Calculated properties

Formula & Space group & Functional & Result \\
\hline
Ga5As3Te3 & Pmm2 & the study of doping limits (r2SCAN+rVV10, against HSE06's band edges) & n-type doping limit below the conduction band minimum 0.15 eV; p-type pinning energy relative to the VBM -0.79 eV \\
Ag2InBO4 & I-4 & the study of doping limits (r2SCAN, against HSE06's band edges) & n-type doping limit below the conduction band minimum -0.01 eV \\
Ba2MgMoO6 & Fm-3m & the study of doping limits (r2SCAN, against HSE06's band edges) & n-type doping limit below the conduction band minimum -0.73 eV; p-type pinning energy relative to the VBM 1.14 eV \\
In2CaO4 & P-6, No. 174 & the study of doping limits (r2SCAN, against HSE06's band edges) & n-type doping limit below the conduction band minimum 0.90 eV; p-type pinning energy relative to the VBM 1.40 eV \\